Task: estimate the r2SCAN result for Co5Al2Cu in P3m1.
Answer: electronic DOS in a window of about ±0.2 eV centered on the Fermi energy 0.666 states/eV per atom, spin polarization near E_F -54.53 % and maximum spin magnetic moment on a single atom 1.918 Bohr magnetons

Task: estimate the PBEsol result for ZrSi3Ge4 in Pmm2.
Answer: electronic DOS in a window of about ±0.2 eV centered on the Fermi energy 0.190 states/eV per atom

Q: What does r2SCAN give for RuSi2 in I4/mmm?
A: The electronic DOS in a window of about ±0.2 eV centered on the Fermi energy is 0.522 states/eV per atom and the average v_F is 5.518 10⁵ m/s.

Task: estimate the PBEsol result for Ni2Cu in I4/mmm ((001) plane strained biaxially by +2%).
Answer: electronic DOS in a window of about ±0.2 eV centered on the Fermi energy 1.433 states/eV per atom, average v_F 2.211 10⁵ m/s, spin polarization near E_F -71.02 %, maximum spin magnetic moment on a single atom 0.458 Bohr magnetons, strain energy per atom 4.929 meV/atom and average in-plane stress (σ_xx + σ_yy)/2 (tensile > 0) 3.552 GPa

Task: estimate the optB88-vdW result for SnWTe4 in P-6m2 (remark: doubtful: the k-mesh, or the interpolation on it, may be too coarse).
Answer: electronic DOS in a window of about ±0.2 eV centered on the Fermi energy 0.388 states/eV per atom

Q: What does PW91 give for NbTaP2 in P-6m2 (-3% [1-100] uniaxial strain)?
A: The electronic DOS in a window of about ±0.2 eV centered on the Fermi energy is 0.163 states/eV per atom and the average v_F is 3.475 10⁵ m/s.

Task: estimate the PBEsol result for CoNiCu2 in Pmm2 (+1.5% [001] uniaxial strain).
Answer: electronic DOS in a window of about ±0.2 eV centered on the Fermi energy 1.075 states/eV per atom, average v_F 2.443 10⁵ m/s, spin polarization near E_F -63.22 % and maximum spin magnetic moment on a single atom 1.667 Bohr magnetons

Task: estimate the PBEsol result for Mg5In in P-62m (remark: doubtful).
Answer: electronic DOS in a window of about ±0.2 eV centered on the Fermi energy 0.447 states/eV per atom

Q: What does LDA give for Pt4AgCuIn2 in P4/mmm?
A: The electronic DOS in a window of about ±0.2 eV centered on the Fermi energy is 0.236 states/eV per atom.

Task: estimate the LDA result for Sr2IrO4 in I4/mmm (on the lattice of Sr2HfO4).
Answer: electronic DOS in a window of about ±0.2 eV centered on the Fermi energy 0.610 states/eV per atom and maximum spin magnetic moment on a single atom 0.000 Bohr magnetons
Experimentally, unstrained Sr2IrO4 (I41/acd) has an ordered moment of 0.3 μB (for Ir).

Task: estimate the PBE result for VNi2 in I4/mmm (using the TaNi2 cell parameters).
Answer: electronic DOS in a window of about ±0.2 eV centered on the Fermi energy 0.833 states/eV per atom and average v_F 2.135 10⁵ m/s

Q: What does rSCAN give for Li2InSi in P6_3/mmc (at 2 GPa) (remark: doubtful)?
A: The electronic DOS in a window of about ±0.2 eV centered on the Fermi energy is 0.429 states/eV per atom.

Q: What does PBEsol give for Eu2HgIn in Fm-3m (remark: doubtful)?
A: The electronic DOS in a window of about ±0.2 eV centered on the Fermi energy is 1.304 states/eV per atom and the spin polarization near E_F is 44.56 %.

Task: estimate the WC result for a sheet of AlGaCdS4 (on the lattice of AlGaMgS4).
Answer: electronic DOS in a window of about ±0.2 eV centered on the Fermi energy 0.250 states/eV per atom

Task: estimate the PBE result for Nb2VN3 in Cm (+3% [001] uniaxial strain).
Answer: electronic DOS in a window of about ±0.2 eV centered on the Fermi energy 0.154 states/eV per atom, strain energy per atom 12.85 meV/atom and uniaxial stress (tension positive) 13.22 GPa

Task: estimate the PBE result for MnPtNi2 in Pmmm (+1% [001] uniaxial strain, lateral dimensions fixed).
Answer: electronic DOS in a window of about ±0.2 eV centered on the Fermi energy 1.202 states/eV per atom, average v_F 2.313 10⁵ m/s, spin polarization near E_F -20.73 %, maximum spin magnetic moment on a single atom 3.533 Bohr magnetons, strain energy per atom 1.204 meV/atom and uniaxial stress (tension positive) 2.992 GPa

Q: What does r2SCAN give for Hf2NbTa2C5 in Imm2 (+2.25% shear, axes [100] and [001]) (remark: doubtful: the k-mesh, or the interpolation on it, may be too coarse)?
A: The electronic DOS in a window of about ±0.2 eV centered on the Fermi energy is 0.285 states/eV per atom.

Q: What does PBE+D3(BJ) give for SnHgSeTe in Pmm2 (+1.5% [010] uniaxial strain)?
A: The electronic DOS in a window of about ±0.2 eV centered on the Fermi energy is 0.242 states/eV per atom, the average v_F is 7.094 10⁵ m/s, the strain energy per atom is 1.457 meV/atom and the uniaxial stress (tension positive) is 1.172 GPa.

Q: What does PBE give for Li4Au2PbSn in R3m?
A: The electronic DOS in a window of about ±0.2 eV centered on the Fermi energy is 0.245 states/eV per atom.

Q: What does PBEsol give for LiPt in P-6m2?
A: The electronic DOS in a window of about ±0.2 eV centered on the Fermi energy is 0.303 states/eV per atom, the average v_F is 8.643 10⁵ m/s, the Drude ħω_p (rms average over x, y and z) is 6.704 eV, the in-plane Drude plasma frequency is 7.865 eV, the c-axis unscreened plasma energy is 3.332 eV and the ρ_0λ averaged over transport directions is 9.904 10⁻¹⁶ Ω m².

Q: What does PBE give for CdCu2 in I4/mmm?
A: The electronic DOS in a window of about ±0.2 eV centered on the Fermi energy is 0.293 states/eV per atom.

Q: What does AM05 give for GeSiCSn in Cm?
A: The electronic DOS in a window of about ±0.2 eV centered on the Fermi energy is 0.305 states/eV per atom.

Task: estimate the MS2 result for TaNbCN in P3m1.
Answer: electronic DOS in a window of about ±0.2 eV centered on the Fermi energy 0.588 states/eV per atom

Q: What does PBE give for fcc Ag (at 2 GPa)?
A: The electronic DOS in a window of about ±0.2 eV centered on the Fermi energy is 0.270 states/eV per atom and the average v_F is 14.04 10⁵ m/s.